r2SCAN + T-matrix and Boltzmann transport predicts that an oxygen atom occupying a nitrogen lattice site (O_{N}) in wurtzite aluminium nitride (charge +1, no free-carrier scattering, 1e20 defects/cm³, averaged over directions) (remark: this method missed its lab check on dopants that give free carriers; the defect's scattering is probably a little low) has a decrease in the lattice contribution to the thermal conductivity at room temperature of 13 % and an extra thermal resistivity at room temperature of 0.45 m K/kW.
PBEsol (partly with r2SCAN force constants) + T-matrix and Boltzmann transport predicts that a tin atom occupying a phosphorus lattice site (Sn_{P}) in zinc-blende boron monophosphide (charge -1, no free-carrier scattering, 1e20 defects/cm³) (remark: the same calculation in r2SCAN missed its lab check on dopants that give free carriers) has a decrease in the lattice contribution to the thermal conductivity at room temperature of 70 % and an extra thermal resistivity at room temperature of 4.6 m K/kW.
r2SCAN + T-matrix and Boltzmann transport gives an aluminum atom occupying a carbon lattice site (Al_{C}) in 3C-carborundum (F-43m, #216) (charge +3, 2 unpaired electrons, Al relaxed off the site, like an interstitial beside a vacancy, no free-carrier scattering, 1e20 defects/cm³) (remark: this method missed its lab check on dopants that give free carriers; the defect's scattering is probably a little low; leaves out scattering by the defect's spin or reorientation; may not be converged in the phonon mesh) a decrease in the lattice contribution to the thermal conductivity at room temperature of 65 % and an extra thermal resistivity at room temperature of 3.6 m K/kW.
PBEsol (partly with r2SCAN force constants) + T-matrix and Boltzmann transport gives an antimony atom occupying a boron lattice site (Sb_{B}) in BN (boron nitride) (F-43m, #216) (charge +2, no free-carrier scattering, 1e20 defects/cm³) (remark: the same calculation in r2SCAN missed its lab check on dopants that give free carriers; the defect's scattering is probably a little low; from a small supercell, whose images affect the defect strongly) a decrease in the lattice contribution to the thermal conductivity at room temperature of 65 % and an extra thermal resistivity at room temperature of 2.1 m K/kW.
PBEsol (partly with r2SCAN force constants) + T-matrix and Boltzmann transport gives a ruthenium atom occupying a gallium lattice site (Ru_{Ga}) in zinc-blende gallium monoarsenide (F-43m, #216) (charge +1, no free-carrier scattering, 1e20 defects/cm³) (remark: the same calculation in r2SCAN missed its lab check on dopants that give free carriers; the defect's scattering is probably a little low; from a small supercell, whose images affect the defect strongly) a decrease in the lattice contribution to the thermal conductivity at room temperature of 18 % and an extra thermal resistivity at room temperature of 6.2 m K/kW.
HSE06 (partly with r2SCAN force constants) + T-matrix and Boltzmann transport gives the magnesium interstitial (Mgᵢ) in diamond cubic elemental silicon (Fd-3m, #227) (charge +2, no free-carrier scattering, 1e20 defects/cm³) (remark: the same calculation in r2SCAN missed its lab check on dopants that give free carriers) a decrease in the lattice contribution to the thermal conductivity at room temperature of 30 % and an extra thermal resistivity at room temperature of 2.4 m K/kW.
r2SCAN + T-matrix and Boltzmann transport gives the aluminum interstitial (Alᵢ) in diamond (carbon) (charge -1, no free-carrier scattering, 1e20 defects/cm³) (remark: this method missed its lab check on dopants that give free carriers) a decrease in the lattice contribution to the thermal conductivity at room temperature of 78 % and an extra thermal resistivity at room temperature of 1.5 m K/kW.
PBEsol (partly with r2SCAN force constants) + T-matrix and Boltzmann transport gives a hafnium atom occupying a gallium lattice site (Hf_{Ga}) in ZnInGaO₄ (IGZO) (R3m, #160) (ordered model, charge +1, no free-carrier scattering, 1e20 defects/cm³, averaged over directions) (remark: the same calculation in r2SCAN missed its lab check on dopants that give free carriers; the defect's scattering is probably a little low; the real, disordered material conducts heat much less well; probably a little high, from the phonon mesh) a decrease in the lattice contribution to the thermal conductivity at room temperature of 15 % and an extra thermal resistivity at room temperature of 7.4 m K/kW.
PBEsol (partly with r2SCAN force constants) + T-matrix and Boltzmann transport gives the lithium interstitial (Liᵢ) in zinc-blende Ge₀.₅Si₀.₅ (ordered model, charge +1, no free-carrier scattering, 1e20 defects/cm³) (remark: the same calculation in r2SCAN missed its lab check on dopants that give free carriers; the real, disordered material conducts heat much less well) a decrease in the lattice contribution to the thermal conductivity at room temperature of 16 % and an extra thermal resistivity at room temperature of 1.7 m K/kW.
r2SCAN + T-matrix and Boltzmann transport predicts that a niobium atom occupying a magnesium lattice site (Nb_{Mg}) in rock-salt magnesium monoxide (neutral, 3 unpaired electrons, 1e20 defects/cm³) (remark: this method missed its lab check; leaves out scattering by the defect's spin or reorientation) has a decrease in the lattice contribution to the thermal conductivity at room temperature of 26 % and an extra thermal resistivity at room temperature of 6.4 m K/kW.
r2SCAN + T-matrix and Boltzmann transport predicts that an indium atom occupying a gallium lattice site (In_{Ga}) in β-gallia (octahedral Ga site, neutral, 1e20 defects/cm³, averaged over directions) (remark: this method missed its lab check; probably a little high, from the phonon mesh) has a decrease in the lattice contribution to the thermal conductivity at room temperature of 9.5 % and an extra thermal resistivity at room temperature of 5.6 m K/kW.
PBEsol (partly with r2SCAN force constants) + T-matrix and Boltzmann transport gives a sulfur atom occupying an arsenic lattice site (S_{As}) in zinc-blende boron monoarsenide (charge +1, no free-carrier scattering, 1e20 defects/cm³) (remark: the same calculation in r2SCAN missed its lab check on dopants that give free carriers) a decrease in the lattice contribution to the thermal conductivity at room temperature of 80 % and an extra thermal resistivity at room temperature of 3.2 m K/kW.
r2SCAN + T-matrix and Boltzmann transport gives the nickel interstitial (Niᵢ) in α-aluminium oxide (charge +2, 2 unpaired electrons, no free-carrier scattering, 1e20 defects/cm³, averaged over directions) (remark: this method missed its lab check on dopants that give free carriers; the defect's scattering is probably a little low; leaves out scattering by the defect's spin or reorientation) a decrease in the lattice contribution to the thermal conductivity at room temperature of 23 % and an extra thermal resistivity at room temperature of 7.5 m K/kW.